With HSE06, we obtain for a single oxygen vacancy with 2 extra F near the amorphous SiO₂/amorphous InGaZnO₄ heterointerface (model 2) (d_int = 6.6 Å (in a-InGaZnO₄, from interface #1)) (remark: one site in one model; not checked against measurements) an Eb (positive = bound) vs. 2 isolated interstitial F atoms 7.0 Å into a-InGaZnO₄, EF at the CBM of a-InGaZnO₄ of 3.14 eV.